First-principles data

| Compound | Case | Functional | Remark | Result |
|---|---|---|---|---|
| rutile TiO2 with 1 B for Ti and 1 Ta for Ti in 16 formula units | lowest arrangement found, stress-free, space group P1 | PBEsol | not checked against measurements; the rutile cell can't hold a distortion that may lower it | minimum Γ-point optical phonon wavenumber (48-atom cell, without LO/TO splitting) 60 cm⁻¹; ω_max(Γ) (optical modes, 48-atom cell, no LO-TO splitting) 1190 cm⁻¹ |
| rock-salt MgO with 8 Cd for Mg in 16 formula units | one quasi-random cell, stress-free, space group P1 | PBEsol | not checked against measurements | minimum Γ-point optical phonon wavenumber (32-atom cell, without LO/TO splitting) 96 cm⁻¹; ω_max(Γ) (optical modes, 32-atom cell, no LO-TO splitting) 537 cm⁻¹ |